binary-encounter-Bethe (BEB) theory on Hartree-Fock orbitals with an ωB97M-V threshold gives gaseous SO3 (name: sulfur trioxide) (remark: not checked against measurements) a total ionisation cross section σ_ion for 15 eV electrons of 0.0884 Å², a total ionisation cross section σ_ion for 20 eV electrons of 0.733 Å², a total ionisation cross section σ_ion for 30 eV electrons of 2.55 Å², a total ionisation cross section σ_ion for 50 eV electrons of 4.54 Å², a total ionisation cross section σ_ion for 70 eV electrons of 5.36 Å² and a total ionisation cross section σ_ion for 100 eV electrons of 5.68 Å². binary-encounter-Bethe (BEB) theory on Hartree-Fock orbitals with an ωB97M-V threshold gives gaseous SO2 (name: sulfur dioxide) (remark: not checked against measurements) a total ionisation cross section σ_ion for 15 eV electrons of 0.178 Å², a total ionisation cross section σ_ion for 20 eV electrons of 0.915 Å², a total ionisation cross section σ_ion for 30 eV electrons of 2.53 Å², a total ionisation cross section σ_ion for 50 eV electrons of 4.18 Å², a total ionisation cross section σ_ion for 70 eV electrons of 4.79 Å² and a total ionisation cross section σ_ion for 100 eV electrons of 4.96 Å². binary-encounter-Bethe (BEB) theory on Hartree-Fock orbitals with an ωB97M-V threshold gives gaseous [ZnF2]2 (name: zinc difluoride dimer) (remark: not checked against measurements; its ionization threshold is unsure) a total ionisation cross section σ_ion for 15 eV electrons of 0.177 Å², a total ionisation cross section σ_ion for 20 eV electrons of 1.15 Å², a total ionisation cross section σ_ion for 30 eV electrons of 3.60 Å², a total ionisation cross section σ_ion for 50 eV electrons of 6.57 Å², a total ionisation cross section σ_ion for 70 eV electrons of 7.99 Å² and a total ionisation cross section σ_ion for 100 eV electrons of 8.82 Å².